## ZnScSi (space group #187)
PET-OMat-S (machine-learned potential) results
shear modulus (VRH average): 44.82 GPa
VRH Young's modulus: 112.2 GPa
C11: 200.0 GPa
C12: 64.21 GPa
C13: 69.40 GPa
C33: 57.69 GPa

## Nb2TiHf3N6 (space group #12), +1.5% strain applied along the [001] axis
DFT (r2SCAN) results
cell length a: 13.72 Å
b: 3.128 Å
lattice constant c: 6.381 Å
density ρ: 10.68 g/cm^3
average nearest-neighbor distance: 2.187 Å
shortest Hf nearest-neighbour distance: 2.159 Å